Within HSE06 on r²SCAN geometries, interstitial Tl in amorphous SiO2 (charge state q = +3, electron chemical potential at midgap, average over the cells' most stable sites) (remark: not checked against measurements; a learned potential made the glass) is found to have an E_sol vs. isolated Tl atom of 6.52 eV.
The etch step (*O)3Si(OH) + HCl(g) → (*O)2SiCl(OH) + *OH (HCl breaking the Si-O back bond) on a-SiO2 with 4.1 OH/nm² (initial first coordination shell of one Si: four O neighbors at 1.60, 1.63, 1.64, 1.64 Å, in-plane cell area 1.45 nm²) was studied in transition-state theory on r²SCAN+rVV10 (remark: this method missed its lab check on barriers; one patch of a glass that a learned potential made; one site of one small amorphous model; the surface is metastable, as it has a lower form), where its log10 of the reaction rate per free site (s⁻¹) from the gas at 1 Torr and 25 °C equals -15.6, its log10 of the reaction rate per free site (s⁻¹) from the gas at 1 Torr and 250 °C equals -7.9, its log10 of the reaction rate per free site (s⁻¹) from the gas at 1 Torr and 600 °C equals -3.8, its log10 of the rate constant (s⁻¹) from the adsorbed state at 25 °C equals -11.6, its log10 of the rate constant (s⁻¹) from the adsorbed state at 250 °C equals -1.7 and its log10 of the rate constant (s⁻¹) from the adsorbed state at 600 °C equals 3.6.
HF on OH-terminated hexagonal La2O3(0001) with 10.0 OH per square nanometre (0.83 intact molecules per nm²) was studied in RPA@PBEsol//r²SCAN+rVV10 (remark: not checked against measurements; one of several forms of this termination; the surface is metastable, as it has a lower form; at best metastable, as a reacted form is lower in r2SCAN+rVV10), where its E_slab+ads − E_slab − E_ads,free equals -0.85 eV.
A surface Si atom (bonded to 4 Ni and Si, and to O of the adsorbate; 0.1 Å above the adsorbate-free surface's top heavy atom; one of 2 alike) beside reacted O2 (split into 2 × O (on Si)) on bare NiSi(010), in the setting Pnma, whose b is the shortest axis (coverage 0.89 per nm²) was studied in RPBE ΔSCF on r²SCAN+rVV10 geometries (remark: its lab check passed, but had no case like this; the thin slab distorts; the surface is metastable, as it has a lower form; other products may be lower), where its EB(Si 2p3/2) (EF = 0, calibrated to one experimental line) equals 99.89 eV and its Si 2p3/2 BE shift from the substrate signal equals 0.21 eV.
Within HSE06 ΔSCF on r²SCAN+rVV10 geometries, a C atom (in C2H5S; bonded to 3 H and C) of the adsorbed product of the step OH* + EtSH → SEt* + H2O on hydroxylated cubic bixbyite In2O3(111) (3.4 bridging OH/nm²) (0.56 nm⁻² coverage) (remark: not checked against measurements; the product may have lower forms) is found to have a C 1s XPS chemical shift from C bound to 3 H and one C in gas-phase CH3CH2SH of -1.72 eV.
Within PBE0-D3(BJ)//ωB97X-D3(BJ), the gas-phase dissociative electron attachment e⁻ + WO2Me2 → W(O)Me2 + O⁻ (remark: not checked against measurements; a ground state's spin is unsure) is found to have a thermochemical onset at 0 K of 6.17 eV.
a wurtzite Al0.67Sc0.33N(0001) capacitor with short-circuited Al(111) electrodes (8 cation planes thick, ordered alloy with zigzag chains of the rarer cation, fcc Al strained to fit the film, abrupt single-domain model, with 1/3 H added for each outermost cation at its top interface, polarized toward the top interface) was studied in r²SCAN+rVV10 (remark: the same calculation in HSE06 missed its lab check; an electrode reconstructed), where its φBn at the interface where P points from the electrode into the film equals 0.84 eV, its Φn (P pointing toward the interface) equals 0.91 eV, its hole Schottky barrier height with polarization pointing away from the interface equals 2.44 eV and its hole Schottky barrier height with polarization pointing toward the interface equals 2.37 eV.
Within ωB97X-D3(BJ), gaseous CoCp2⁺ (singlet, cation of: bis(cyclopentadienyl)cobalt) is found to have a q_Hirshfeld(Co) of 0.19 e and a Hirshfeld charge of each Cp ring of 0.41 e.
S interstitial within a freestanding 1T-HfS2 monolayer was studied in DFT-HSE06 (remark: a further charge may be stable), where its only thermodynamically stable charge state equals 0.00 e.
HF attack on a Ga(OH)2(H2O)-PH2 cluster representing GaP with Ga–P bond rupture in aqueous medium (1 M etchant, 4 more waters treated explicitly, bond from the metal to the incoming group forms first) was studied in ωB97M-V/C-PCM//B3LYP-D4 (remark: this method missed its lab check; the metal has fewer neighbors than in many solids, so may react far more easily than its film; the metal may hold too few waters; ωB97M-V's barriers on metals are below measured ones), where its Gibbs free energy barrier at 25 °C (largest rise from the reactants or any preceding minimum, including off-path minima) equals 80.2 kJ mol⁻¹ and its log10 of the Eyring rate constant per bond (s⁻¹) at 25 °C and 1 M etchant equals -1.3.
The reaction HfCp2Me2 → Hf(C5H5)2Me* + Me* (HfCp2Me2 = bis(cyclopentadienyl)dimethylhafnium) at a full inhibitor layer of butanal (bound by butanal → C4H7O* + ½ H2; 4.0 per nm²), less one molecule per cell, on clean tungsten (110) surface (1.48 nm² supercell, gas pressure 10 Pa) was studied in transition-state theory on optB88-vdW//r²SCAN+rVV10 (remark: not checked against measurements; a higher saddle may lie on the way; from a constrained structure, not a true saddle; other bonds change too; the inhibitors move aside, over an unknown barrier; the top may be a constrained point on the way into the layer; with estimated vibrations), where its Arrhenius activation energy for reaction from the adsorbed state (250 °C) equals 0.56 eV, its log10 of the first-order rate constant for reaction of the adsorbed species, in s⁻¹, at 250 °C equals 6.7, its log10 of the backward rate constant (s⁻¹) at 250 °C equals 0.6 and its lg of the reactive collision probability at the surface at 250 °C equals -2.8.
CoF2 on Co/Si-terminated CoSi(100) was studied in r²SCAN+rVV10//rev-vdW-DF2 (remark: the same calculation in rev-vdW-DF2 missed its lab check; the energy of spin polarization is rev-vdW-DF2's; some starts fell apart, so it may be short-lived; the slab's lower magnetic state isn't used), where its chemisorption or physisorption energy (negative if bound) equals -2.62 eV.
An In atom (neighbours O at 2.06, 2.08, 2.12, 2.54 and 2.54 Å; H at 1.74 Å; nearest metal Zn at 3.03 Å; 1.74 Å from the defect) at interstitial H (charge -1; as H on metal; nearest metals In at 1.7 Å, In at 2.0 Å, Ga at 2.6 Å, Ga at 2.7 Å and Ga at 3.5 Å) in amorphous In-Ga-Zn oxide (In:Ga:Zn = 3:2:1) was studied in r²SCAN ΔSCF (remark: not checked against measurements; a learned potential made the glass; usually not the lowest form at this charge; without the cell's charged background, about 0.2 eV higher per unit of positive charge), where its In 3d core-level binding energy shift relative to the In average in the defect-free film equals -0.43 eV.
Within r²SCAN with spin–orbit coupling + Boltzmann transport with a constant relaxation time, Sr2Nb5O9 (P4/mmm) (r²SCAN geometry) (remark: the same calculation in r2SCAN missed its lab check on Hall coefficients for a constant mean free path; so anisotropic that a polycrystal's value can lie far from the mean) is found to have a 295 K ordinary Hall coeff. (low field, B along a, − for electrons, + for holes) of -6.43 ×10⁻¹⁰ m³/C, an ordinary part of the weak-field Hall coefficient at 295 K for H//c (RH < 0 if electron-like) of -2.94 ×10⁻¹⁰ m³/C and an orientationally averaged weak-field ordinary Hall coefficient at 295 K of -5.27 ×10⁻¹⁰ m³/C.
Within r²SCAN+rVV10, a C atom (bonded to 3 H and C) of intact adsorbed EtOH on bare Al(111) (coverage 0.91 per nm²) is found to have a C-H bond distance of 1.09 Å, a r(C-C) of 1.51 Å and a height h above the top non-H atom of the adsorbate-free slab of 3.8 Å.
the reaction MoCpN(CO)* → MoN(CO)* + (Cp)* on Mo(110) was studied in r²SCAN+rVV10//rev-vdW-DF2 (remark: this method puts whole depositions too far uphill), where its reaction energy E_rxn, non-interacting separate adsorbates equals 0.41 eV.
Within harmonic transition-state theory on rev-vdW-DF2, the reaction CH3N(CH)CH3* → CH3N(CH)CH2* + H* on Ir(111) (remark: this method missed its lab check on barriers) is found to have a log10 kf(200 °C) in s⁻¹ of 5.1, a log10 kf(300 °C) in s⁻¹ of 6.5, a log10 kf(400 °C) in s⁻¹ of 7.5 and a log10 kb (s⁻¹ per site, unit coverages) at 300 °C of 4.5.
Within binary-encounter-Bethe (BEB) theory on Hartree-Fock orbitals with an ωB97M-V threshold, gaseous SnEt (name: ethyltin) (remark: not checked against measurements) is found to have a maximum total electron-impact ionization cross section of 10.8 Å² and an energy of the electron-impact ionisation cross-section maximum of 57 eV.
the gas-phase reaction HfCl4 + cyclo[OSiH2OSiH2OSiH2OSiH2] → Hf(OSiH2OSiH2OSiH2OSiH2Cl)Cl3 (second reactant: a molecular model of a siloxane ring of four Si; surface modeled: silica) was studied in PW6B95-D3(BJ)//ωB97X-D3(BJ) (remark: not checked against measurements; the new group bends back onto the metal, which a surface may not allow), where its heat of reaction ΔH at 298 K equals -28.9 kJ mol⁻¹.
Within rev-vdW-DF2//r²SCAN+rVV10, the reaction MoO2Cl* → MoO2* + Cl* (further dissociation; following MoO2Cl2 → MoO2Cl* + Cl*; the grafted Mo is bonded to one N and one Ti of the surface) on clean TiN(100) (surface cell area 1.16 nm²) (remark: not checked against measurements) is found to have a best-site reaction energy to the product, among the sites sampled of 0.37 eV.
Within DFT-PBEsol, an adsorbed silver cluster of 5 atoms on clean ZrN(100) (non-reacted adsorption configuration) (remark: the same calculation in r2SCAN+rVV10 missed its lab check; a larger cell may hold a lower, longer shape) is found to have an energy of the heaped or upright form less the flat-lying form of 0.22 eV.
An ordered monolayer of the thiol C11H24OS (R-SH → RS* + H*, R = 11-hydroxyundecyl, H* on a surface anion) on clean Cu2O(111) surface was studied in optB88-vdW on rev-vdW-DF2 geometries (remark: not checked against measurements; a non-stoichiometric surface may be more stable; a small difference, which magnifies errors; at one density or more, the molecules pull a cation off the surface, and may etch it; at one density or more, includes a rearrangement of the surface), where its differential reaction energy per molecule from 3.23 to 4.84 molecules/nm² (negative = favorable) equals -3.3 eV.
Within rev-vdW-DF2, the reaction NiCl2* + SiH3* → NiCl* + SiH3Cl* on Ni-terminated δ-Ni2Si(100) (axes b < a < c) (remark: further bonds break past the saddle) is found to have a nickel-chlorine distance in the activated complex (bond being broken) of 2.94 Å, a Cl-Si bond length in the transition state (forming bond) of 2.52 Å, a ν‡ (magnitude of the imaginary frequency, fixed slab) of 83 cm⁻¹, a q_Bader(ads) at the TS of -0.52 e and a zero-point energy correction to the forward activation energy of 0.00 eV.
A W atom (in F4W; bonded to 4 F, and to Ru of the surface) of reacted WF6 (split into F4W (on Al and Ru) and 2 × F (on Al and Ru)) on clean RuAl(110) (1.00 nm⁻² coverage) was studied in r²SCAN ΔSCF on r²SCAN+rVV10 geometries (remark: its lab check passed, but had no case like this; its calibration, in a metal, may not carry over; other products may be lower; less sure for a transition metal in a compound), where its EB(W 4f7/2) (EF = 0, calibrated to one experimental line) equals 33.63 eV.
A Zn atom (neighbours O at 1.85, 1.85 and 2.06 Å; nearest metal Zn at 3.15 Å; 3.97 Å from the defect) at interstitial H (charge +1; as a hydroxyl; nearest metals Zn at 2.7 Å, Zn at 2.7 Å, Zn at 2.7 Å, Zn at 3.5 Å and In at 3.8 Å) in low-density a-InGaZnO4 (ρ = 5.24 g/cm³) was studied in LAK ΔSCF on r²SCAN geometries (remark: not checked against measurements; a learned potential made the glass; without the cell's charged background, about 0.2 eV higher per unit of positive charge), where its Zn 2p core-level binding energy shift relative to the Zn average in the defect-free film equals 0.33 eV.
Within DFT-PBEsol, ZrSi2-type HfGe2 (r²SCAN geometry, c < a < b setting) is found to have a ballistic-limit conductance per cross-sectional area, current crossing the (001) plane of 0.416 ×10¹⁵ S/m², a ballistic-limit conductance per cross-sectional area, current crossing the (100) plane of 0.392 ×10¹⁵ S/m², a ballistic-limit conductance per cross-sectional area, current crossing the (010) plane of 0.215 ×10¹⁵ S/m², a ballistic-limit conductance per cross-sectional area, current crossing the (110) plane of 0.385 ×10¹⁵ S/m², a ballistic-limit conductance per cross-sectional area, current crossing the (101) plane of 0.390 ×10¹⁵ S/m² and a ballistic-limit conductance per cross-sectional area, current crossing the (011) plane of 0.408 ×10¹⁵ S/m².
Aniline adsorbed on bare amorphous Al2O3 substrate (1.11 nm² surface unit cell) was studied in transition-state theory on r²SCAN+rVV10 (remark: one patch of a glass that a learned potential made), where its activation energy for molecular desorption from the Arrhenius equation at 250 °C equals 1.66 eV, its log10(A_des / s⁻¹) for molecular desorption at 250 °C equals 18.0, its log10 of the first-order rate constant for molecular desorption in s⁻¹ at 150 °C equals -1.8, its log10 of the first-order rate constant for molecular desorption in s⁻¹ at 250 °C equals 2.0, its log10 of the first-order rate constant for molecular desorption in s⁻¹ at 350 °C equals 4.6 and its log10 of the first-order rate constant for molecular desorption in s⁻¹ at 450 °C equals 6.4.
the gas-phase ion-pair dissociation e⁻ + BiOF → BiF⁺ + O⁻ + e⁻ was studied in r²SCAN-D4//ωB97X-D3(BJ) (remark: not checked against measurements), where its thermochemical onset at 0 K equals 10.66 eV.
Within PBE0-D3(BJ), the gas-phase reaction WCp2H2 + NH3 → WCpH2(NH2) + CpH is found to have an absolute wavenumber of the transition state's imaginary normal mode of 1263 cm⁻¹, an internuclear distance of the partially broken N-H bond in the activated complex of 1.379 Å, an internuclear distance of the partially broken W-C bond in the activated complex of 3.056 Å, a forming C-H bond length in the transition state of 1.317 Å and a forming W-N bond length in the transition state of 2.111 Å.
Within DFT-r2SCAN, a substitutional P impurity at the O site in monoclinic HfO2 (P2_1/c) (charge +1, at a 3-fold site of O, C1 symmetry, atom: the defect's P, with 1 O and 3 Hf as neighbours) is found to have an Einstein frequency along the stiffest axis (all other atoms fixed) of 485 cm⁻¹, a middle principal Einstein frequency of the atom with the rest of the lattice held fixed of 355 cm⁻¹ and an Einstein wavenumber along the softest principal axis (all other atoms fixed) of 299 cm⁻¹.
The reaction Mo(C6H6)2 → Mo(C6H6)* + C6H6 at a full inhibitor layer of acetylacetone (enol) (bound by Hacac + NH2* → C5H7O2* + NH3; 3.4 per nm²), less one molecule per cell, on amorphous Si3N4 film surface with NH2 and NH site densities of 4.3 and 4.3 nm⁻², respectively (1.16 nm² surface unit cell) was studied in optB88-vdW//r²SCAN+rVV10 (remark: not checked against measurements; a structure isn't fully relaxed; its edge-sharing tetrahedra may be unusually reactive; one patch of a glass that a learned potential made; the slab has a lower form), where its ΔEr for forming the adsorbed products from the non-interacting reactants equals 1.10 eV.
Cl on Si's site in TiSi2 (Cmcm) (the 4c Si site whose nearest neighbor is Si at 2.38 Å) was studied in r²SCAN + defect scattering theory (remark: not checked against measurements), where its orientationally averaged specific residual resistivity (dilute limit) equals 18.0 μΩ cm per at.%, its dilute-limit defect resistivity per at.% for current along a equals 13.7 μΩ cm per at.%, its b-axis residual resistivity per atomic percent in the dilute limit equals 31.0 μΩ cm per at.% and its dilute-limit defect resistivity per at.% for current along c equals 9.34 μΩ cm per at.%.